First-principles data

Within rev-vdW-DF2//r2SCAN+rVV10, the reaction Y* + 3 F* + H2(g) → Y vacancy + YHF2(g) + HF(g) at a top Y atom (originally bonded to 3 O and 3 F) on fluorinated (111) surface of cubic bixbyite Y2O3, 3.1 F atoms/nm² (1.94 nm² supercell) (remark: r2SCAN+rVV10 missed its lab check on which materials etch) is found to have an overall reaction energy per removed atom of 10.23 eV.
Within DFT (PBEsol), the band of the Al-Cl stretch of Cl bonded to Al (one mode per cell) at the reacting site after the step AlCl3 → AlCl2* + Cl* on pristine Ir(111) slab (1.0 nm² surface cell) (remark: not checked against measurements; the product may have lower forms) is found to have an IR intensity per cell with the field normal to the surface of 55 km/mol.
Within HISS, Sc on Ti's site in anatase TiO2 (I41/amd) (net spin 0 μB at charge +1 and 1 μB at charge 0) (remark: the same atoms are lower as another defect; the spin is unsure; may be a broken-symmetry spin state; the carrier changes its orbital on the way; the host also self-traps holes; from an extrapolated curve; such barriers missed their lab check, and real ones can be far lower) is found to have a classical activation energy for hole capture at charge 0, from the CC diagram of 0.02 eV.
Within r2SCAN meta-GGA, a La-on-Si substitution (La_{Si}) in 4H-carborundum (P63mc) (4H, site Si_k, charge 0, 2S = 1) is found to have an off-center displacement of La of 0.16 angstrom.
Ga(CH3)3/TiC(100) (clean surface) (coverage 0.82 per nm², reacted: split into GaC2H6 (on C) and CH3 (on C and Ti), 1 Ga-C bond opened) was studied in r2SCAN+rVV10 (remark: this method missed its lab check; other products may be lower), where its energy change on reactive adsorption of the gas-phase molecule (negative if exothermic) equals -1.81 eV.
an O vacancy with added S near the interface of amorphous SiO2 on amorphous InGaZnO4 (0.3 Å into the amorphous SiO2 from interface 1) was studied in HISS (remark: one site in one model; includes a wider rearrangement of the stack; its depth differs with its charge; the same calculation in HSE06 missed its lab check), where its (+2/0) charge transition level above the a-InGaZnO4 VBM equals 2.16 eV.
Within RPBE on rescaled rev-vdW-DF2 geometries, the Ru_Si defect 5.1 Å beneath the Si/Ti-terminated (0001) surface of Ti5Si3 (remark: the same calculation in rev-vdW-DF2 missed its lab check on pure metals; run without spin, though it may be magnetic) is found to have a reaction energy ΔE for host + Ru(s) → Ru-substituted host + Si(s) of 1.61 eV.
Hf-site Sn in amorphous Hf41Si11N48 (site average) was studied in PBEsol on r2SCAN geometries (remark: not checked against measurements; a learned potential made the glass; some hops differ from the host atom's; sites were chosen for an easy hop of the host's atom), where its solute–vacancy binding energy for an adjacent Hf vacancy (positive = attraction) equals 0.26 eV.
Interstitial Mo in zinc-blende GaAs (F-43m) (net spin 2 μB at charge +2 and 1 μB at charge +1) was studied in HSE06 hybrid DFT, where its generalised configuration coordinate offset ΔQ between the +2 and +1 charge states equals 2.59 amu^½ Å and its largest atomic displacement between the +2 and +1 charge states equals 0.12 angstrom.
Within HSE06 on r2SCAN geometries, SiGe (F-43m) with V replacing 3.12% of the Si atoms (7.3×10²⁰ cm⁻³) (non-SOC calculation, ordered alloy host at its undoped r2SCAN lattice constants, periodic neutral impurity array) (remark: not checked against measurements) is found to have a centroid of the majority-spin V d resonance in the valence band relative to E_VBM of -1.05 eV, a bottom of the majority-spin V d level in the valence band (above the valence band edge) of -1.05 eV, an E_top of the majority-spin V d valence-band level, E − E_VBM of -1.05 eV, a percentage filling of the majority-spin V-d level within the valence band of 100 % and a share on V of the majority-spin V d level in the valence band of 30 %.
A Si-on-Hf antisite (Si_{Hf}) in hafnon (hafnium(IV) silicate) (μ_tot(q = 0) = 0 μB, μ_tot(q = -1) = 1 μB) was studied in HISS (remark: such barriers missed their lab check, and real ones can be far lower), where its Marcus barrier height for electron trapping at the defect with charge 0 equals 0.00 eV.
the elementary step SiHCl3* → SiHCl2* + Cl* on the Si termination of tetragonal MoSi2(112) at 19.4 nm⁻² Mo precoverage (supercell area of 1.24 nm²) was studied in harmonic transition-state theory on optB88-vdW//rev-vdW-DF2 (remark: the same calculation in rev-vdW-DF2 missed its lab check on clean surfaces' barriers; no saddle was found on the path; further bonds break past the saddle), where its reactive sticking coefficient at 300 °C (log10) equals 0.0.
Hf(N(CH3)2)4(NH3) on Hf/N-terminated HfN(100) was studied in rev-vdW-DF2, where its net QTAIM charge on the adsorbate equals -0.65 e, its adsorption-induced work function shift Δφ for a surface area of 1.54 nm² per adsorbate equals -0.34 eV and its upper end of the adsorbate's harmonic vibrational spectrum equals 3430 cm⁻¹.
Within r2SCAN + harmonic transition-state theory, migration of the Ar interstitial in iridium(IV) oxide (P42/mnm) (maximum over directions, along [001], 1 bar of argon, treated as a dilute solid solution with no compound phases) (remark: not checked against measurements; the small cell strains the saddle, raising its energy) is found to have a base-10 logarithm of the permeability in atoms per meter per second at 100 °C of -113.1, a base-10 logarithm of the permeability in atoms per meter per second at 400 °C of -56.1 and a base-10 logarithm of the permeability in atoms per meter per second at 800 °C of -29.6.
N(CH3)2 adsorbed on Si-terminated Mo3Si(110) precovered with 11.8 Si per nm² (1.35 nm² cell) was studied in rev-vdW-DF2 (remark: the surface itself rearranges), where its net QTAIM charge on the adsorbate equals -0.71 e, its change in surface work function after adsorption equals -0.46 eV and its upper end of the adsorbate's harmonic vibrational spectrum equals 3009 cm⁻¹.
dissociation of adsorbed PH2 into PH* and H* on Si-terminated Mo5Si3(110) was studied in r2SCAN+rVV10//rev-vdW-DF2 (remark: not checked against measurements), where its reaction energy relative to isolated adsorbed species, without coadsorbate interactions equals 0.04 eV.
An O atom (bonded to 2 In, 1 Ga and 1 Zn; 2.80 Å from the defect) at an O vacancy (charge 0; the missing O was bonded to 1 In, 1 Ga and 1 Zn; nearest metals Zn at 1.5 Å, Ga at 1.7 Å, In at 2.5 Å, In at 3.1 Å and Ga at 3.4 Å) in amorphous In-Ga-Zn oxide (In:Ga:Zn = 3:2:1) was studied in r2SCAN meta-GGA (remark: such values missed their lab check; a learned potential made the glass), where its C_Q (e²qQ/h) of ¹⁷O equals 1.32 MHz and its electric field gradient asymmetry parameter equals 0.39.
Ru at the Σ27 (115)[1-10] symmetric tilt grain boundary in fcc Cu (substituting for Cu, 3.01 solute atoms per nm²) was studied in LAK + Landauer transport (remark: the same calculation in r2SCAN missed its lab check on pure metals' clean boundaries; may depend on the cell's size; may not be converged), where its added area-specific resistance vs. the undoped boundary equals 0.195 fΩ m², its area-normalized resistance equals 0.320 fΩ m², its average probability of electron reflection equals 26.5 % and its Landauer–Büttiker conductance per unit area equals 0.8286 ×10¹⁵ S/m².
Within RPBE//rev-vdW-DF2, the surface reaction ZrCpCl3* + AlCl3* → ZrCpCl2* + AlCl4* on the Al-terminated (110) surface of D0_23 ZrAl3 (remark: further bonds break past the saddle) is found to have an Ea relative to separately adsorbed reactants of 0.73 eV.
Within r2SCAN molecular dynamics, one impact of a neutral 5 eV H atom on Si(100)-(2×1) surface with all dimers doubly occupied by H (one per dimer atom) (normal incidence, impact parameter 1.92 Å to Si (1.2 Å below the top) and 0.14 Å to another Si (2.5 Å below the top), slab at 0 K, depths below the host's highest atom, negative above it) (remark: one trajectory, not a mean) is found to have a shortest projectile–atom distance in the 12.9 fs snapshot of 1.02 angstrom, a shortest projectile–atom distance in the 13.2 fs snapshot of 1.01 angstrom, a shortest projectile–atom distance in the 18 fs snapshot of 1.74 angstrom, a shortest projectile–atom distance in the 24.4 fs snapshot of 1.46 angstrom, a shortest projectile–atom distance in the 31.1 fs snapshot of 1.86 angstrom and a shortest projectile–atom distance in the 35.6 fs snapshot of 2.91 angstrom.
I-doped ZnTe (F-43m, 6.25% of Te sites substituted, 1.1×10²¹ cm⁻³) (without spin-orbit coupling, r2SCAN+rVV10 cell size and shape kept as before doping, periodically spaced neutral dopants) was studied in LAK on r2SCAN geometries (remark: not checked against measurements; the sampled k-points may miss some valleys), where its EF relative to the CB edge equals 0.594 eV.
A surface Ni atom (bonded to 6 Si, and to Hf of the adsorbate; 1.3 Å below the adsorbate-free surface's top heavy atom; one of 2 alike) beside reacted HfI4 (split into HfI2 (on Ni and Si), I (on Ni) and I (on Si)) on bare NiSi(010), in the setting Pnma, whose b is the shortest axis (coverage 0.89 per nm²) was studied in RPBE ΔSCF on r2SCAN+rVV10 geometries (remark: its lab check passed, but had no case like this; the thin slab distorts; the surface is metastable, as it has a lower form; its calibration, in a metal, may not carry over; other products may be lower), where its EB(Ni 2p3/2) (EF = 0, calibrated to one experimental line) equals 853.14 eV.
Within rev-vdW-DF2, Ni(cyclo[CCHCHCHCH])(CH2CHCH2)* → Ni(CH2CHCH2)* + cyclo[CCHCHCHCH]* on Al-terminated NiAl(100) (remark: this method missed its lab check; an adsorbate's ring lies on the surface, and has nearly left its metal; the saddle has no imaginary mode on a rigid slab; close to its periodic image, so may depend on the cell's size) is found to have an activation barrier relative to the adsorbed reactant of 0.58 eV.
Within r2SCAN+rVV10//rev-vdW-DF2, the H-transfer step from adsorbed CH3N(CH)CH2 to the Pt(111) surface, CH3N(CH)CH2* → CH3N(CH)CH* + H* (remark: the same calculation in rev-vdW-DF2 missed its lab check) is found to have an activation barrier relative to the adsorbed reactant of 0.71 eV.
the reaction Ru(EtCp)2(g) + AlH3(N(CH3)3)(g) → RuAl(s) + 23/18 EtCpH(g) + 1/18 N(CH3)3(g) + 17/18 CH3NCH2(g) + 3 C2H4(g) (EtCpH: 1-ethylcyclopentadiene) was studied in ωB97M(2) with measured sublimation enthalpies and rev-vdW-DF2's formation energy of the solid (remark: the same calculation in ωB97M-V missed its lab check), where its ΔHr at 298 K equals 2.10 eV.
Within HSE06 on r2SCAN geometries, an In atom (bonded to 5 O; to 6 O without the defect; 2.88 Å from the defect) at interstitial H (charge -1; as H on metal; nearest metals In at 1.8 Å, In at 1.9 Å, In at 2.9 Å, In at 3.2 Å and In at 3.3 Å) in amorphous In-Ga-O with In:Ga = 3:1 (remark: such values missed their lab check, which had only other elements; a learned potential made the glass; usually not the lowest form at this charge) is found to have a ¹¹⁵In NQCC (C_Q) of -210 MHz.
Within DD-PBE0 on HSE06 geometries, Al-site Bi in α-Al<sub>2</sub>O<sub>3</sub> (charge +1, spin 1/2, about C3 symmetry, nucleus: Al with 6 O at 1.82 to 2.00 Å, 3.43 Å from the atom with the most spin, mean of 3 alike) is found to have a ²⁷Al nuclear quadrupole coupling constant (NQCC) of -4.70 MHz and a ∫(ρ↑ − ρ↓) dV over the atom's Voronoi cell of -0.001 electrons.
Within transition-state theory on RPBE with PBEsol's prefactor, an isolated Co adatom on Mo(110) with 25% Cr in the top layer (remark: not checked against measurements; functionals disagree on its spin; the added element's arrangement is assumed) is found to have a hopping rate per path in the easiest direction at 25 °C of 480 s⁻¹, a hopping rate per path in the easiest direction at 100 °C of 42000 s⁻¹, a hopping rate per path in the easiest direction at 250 °C of 7e+06 s⁻¹ and a hopping rate per path in the easiest direction at 400 °C of 1.2e+08 s⁻¹.
Within LAK on r2SCAN geometries, a Ga atom (bonded to 5 O; 2.73 Å from the defect) at interstitial H (charge -1; as a hydroxyl; nearest metals Zn at 2.2 Å, Zn at 2.5 Å, Ga at 2.5 Å, Ga at 2.7 Å and Ga at 2.7 Å) in amorphous Ga-Zn-O with Ga:Zn = 2:1 (remark: such values missed their lab check; a learned potential made the glass; the structure isn't a minimum in HSE06; metals trap two of the electrons; includes a lasting rearrangement of the glass) is found to have a quadrupole interaction constant C_Q of the ⁷¹Ga nucleus of -17.5 MHz.
Within r2SCAN+rVV10, the band of the skeletal bend at N bonded to two C and two Ru (mixed with the antisymmetric Ru-N stretch of N bonded to two C and two Ru; the 2nd highest in wavenumber of 3 such; one mode per cell) at the reacting site before the step NMe2* → MeN=CH2* + H* (earlier: NMe2 is adsorbed alone) on bare Ru(0001) (1.0 nm² cell) (remark: such values missed their lab check in r2SCAN+rVV10) is found to have a harmonic vibrational frequency of 414 cm⁻¹ and a harmonic wavenumber ν̃ of the deuterated analogue (D instead of H) of 374 cm⁻¹.
Within PBEsol on r2SCAN+rVV10 geometries, substitutional Zr on the Zn site at the 180° domain wall lying in the (21-30) plane of wurtzite ZnO (kinked IDB*, kink spacing 2½ cells, migrating by kink motion, charge state +2, one defect per 89 Å² of wall) (remark: not checked against measurements; uncorrected for its images' field, which can attract the wall) is found to have a defect–wall interaction energy, with attraction counted as positive of 0.259 eV and a magnitude of the energy change of the defect from one domain to the other of 0.001 eV.
Within r2SCAN+rVV10, a wurtzite Ga0.67Sc0.33N(0001) capacitor with B-terminated TiB2(0001) electrodes under short-circuit boundary conditions (8 cation planes thick, ordered alloy with zigzag chains of the rarer cation, AlB2-type TiB2 strained to fit the film, single domain, planes counted from the interface that the polarization points away from) (remark: not checked against measurements; the electrode is strained by up to 5.3%; an electrode reconstructed; an interface reacted) is found to have a cation ⟨q_Bader⟩ in cation layer 1 of 1.30 e, a cation ⟨q_Bader⟩ in cation layer 2 of 1.70 e, a cation ⟨q_Bader⟩ in cation layer 3 of 1.69 e, a cation ⟨q_Bader⟩ in cation layer 4 of 1.69 e, a cation ⟨q_Bader⟩ in cation layer 5 of 1.69 e and a cation ⟨q_Bader⟩ in cation layer 6 of 1.69 e.